{"formula": "2H-MoS2 (P63/mmc) with P on 1% of the S sites (3.7×10²⁰ cm⁻³)", "case": "bulk layered crystal, periodic array of neutral dopants, at the undoped r2SCAN+rVV10 lattice, no spin-orbit coupling", "xc": "r2SCAN on r2SCAN+rVV10 geometries", "remark": "the same calculation in HSE06 missed its lab check", "hole optical effective mass [m0]": 0.825, "bare plasma frequency ωp [eV]": 0.785}
{"formula": "WS2 (2H polytype, P63/mmc) containing 3.7×10²⁰ Ta atoms per cm³ on 2% of its W lattice sites", "case": "bulk layered material, ordered neutral dopants, lattice constants fixed at pristine r2SCAN+rVV10 values, SOC neglected", "xc": "TASK on r2SCAN+rVV10 geometries", "remark": "the same calculation in HSE06 missed its lab check", "hole optical effective mass [m0]": 0.695, "bare plasma frequency ωp [eV]": 0.854}
{"formula": "SiGe (F-43m) with In on 3.12% of the Si sites (7.3×10²⁰ cm⁻³)", "case": "ordered alloy, periodic array of neutral dopants, at the undoped r2SCAN lattice, no spin-orbit coupling", "xc": "HSE06 on r2SCAN geometries", "remark": "this method missed its lab check", "hole optical effective mass [m0]": 0.329, "bare plasma frequency ωp [eV]": 1.75}
{"formula": "Si (Fd-3m) with B on 1.56% of the Si sites (7.7×10²⁰ cm⁻³)", "case": "periodic array of neutral dopants, at the undoped r2SCAN lattice, no spin-orbit coupling", "xc": "TASK on r2SCAN geometries", "remark": "the same calculation in HSE06 missed its lab check", "hole optical effective mass [m0]": 0.333, "bare plasma frequency ωp [eV]": 1.79}